First-principles data

Crystal & Space group & Functional & Result \\
\hline
tetragonal Cs$_2$FeF$_5$ & P4/mmm, No. 123 & r²SCAN+U & separation between the lowest conduction band and the next one of the same spin 0.00 eV; hole DOS effective mass 22 m_e; N$_V$ (300 K) 2.6e+21 per cm³; spacing between the uppermost valence band and the next one of like spin 0.89 eV \\
triclinic Gd$_2$SiO$_4$(CO$_3$) & P-1, No. 2 & DFT-r2SCAN & separation between the lowest conduction band and the next one of the same spin 0.00 eV; hole effective mass m$_h$* 4.6 m_e; hole DOS effective mass 5.8 m_e; N$_V$ (300 K) 3.5e+20 per cm³; spacing between the uppermost valence band and the next one of like spin 0.17 eV \\
Li4SrCu3F12 & Im-3 & DFT-r2SCAN & separation between the lowest conduction band and the next one of the same spin 0.00 eV; energy separation to the opposite-spin conduction band minimum 3.34 eV; hole effective mass m$_h$* 34 m_e; hole DOS effective mass 19 m_e; N$_V$ (300 K) 2.1e+21 per cm³; spacing between the uppermost valence band and the next one of like spin 0.00 eV \\
rhombohedral CoSiF$_6$ & R-3, No. 148 & r²SCAN+U & separation between the lowest conduction band and the next one of the same spin 1.07 eV; hole effective mass m$_h$* 37 m_e; hole DOS effective mass 29 m_e; N$_V$ (300 K) 4e+21 per cm³; spacing between the uppermost valence band and the next one of like spin 0.00 eV \\
tetragonal LiCmF$_4$ & I4$_1$/a, No. 88 & DFT-r2SCAN & separation between the lowest conduction band and the next one of the same spin 0.00 eV; hole DOS effective mass 49 m_e; N$_V$ (300 K) 8.6e+21 per cm³; spacing between the uppermost valence band and the next one of like spin 0.17 eV \\
cubic SrMnF$_6$ & Fm-3m, No. 225 & r²SCAN+U & separation between the lowest conduction band and the next one of the same spin 0.00 eV; hole effective mass m$_h$* 15 m_e; hole DOS effective mass 30 m_e; N$_V$ (300 K) 4.1e+21 per cm³; spacing between the uppermost valence band and the next one of like spin 0.00 eV \\
tetragonal LaGd(PO$_4$)$_2$ & I-4m2, No. 119 & DFT-r2SCAN & separation between the lowest conduction band and the next one of the same spin 0.00 eV; energy separation to the opposite-spin conduction band minimum 1.31 eV; hole effective mass m$_h$* 3.4 m_e; hole DOS effective mass 6.5 m_e; N$_V$ (300 K) 4.2e+20 per cm³; spacing between the uppermost valence band and the next one of like spin 0.00 eV \\
rhombohedral CsOsF$_6$ & R-3m, No. 166 & DFT-r2SCAN & separation between the lowest conduction band and the next one of the same spin 0.01 eV; spacing between the uppermost valence band and the next one of like spin 0.00 eV \\
tetragonal GdTm(PO$_4$)$_2$ & I-4m2, No. 119 & DFT-r2SCAN & separation between the lowest conduction band and the next one of the same spin 0.00 eV; energy separation to the opposite-spin conduction band minimum 1.29 eV; hole effective mass m$_h$* 3.3 m_e; hole DOS effective mass 4.1 m_e; N$_V$ (300 K) 2.1e+20 per cm³; spacing between the uppermost valence band and the next one of like spin 0.00 eV \\
NaNiAlF6 & P42nm & r²SCAN+U & separation between the lowest conduction band and the next one of the same spin 0.00 eV; hole DOS effective mass 23 m_e; N$_V$ (300 K) 2.7e+21 per cm³; spacing between the uppermost valence band and the next one of like spin 0.00 eV \\
Rb2NaTcF6 & I4/mmm & DFT-r2SCAN & separation between the lowest conduction band and the next one of the same spin 0.00 eV; hole effective mass m$_h$* 15 m_e; hole DOS effective mass 11 m_e; N$_V$ (300 K) 9.2e+20 per cm³; spacing between the uppermost valence band and the next one of like spin 0.81 eV \\
trigonal KNaUF$_6$ & P-3, No. 147 & r²SCAN+U & separation between the lowest conduction band and the next one of the same spin 0.00 eV; hole DOS effective mass 39 m_e; N$_V$ (300 K) 6e+21 per cm³; spacing between the uppermost valence band and the next one of like spin 0.11 eV \\